At the r2SCAN level, the point defect Fe$_{N}$ in trigonal V$_{2}$N (divanadium nitride) [P-31m, #162] (the lowest of the inequivalent sites, rich limits set by the pure elements or spontaneous vacancies, ignoring other compounds) (remark: not checked against measurements) shows a solution energy (V-rich, Fe from bulk Fe) of 2.69 eV and a solution energy (N-rich, Fe from bulk Fe) of 5.98 eV.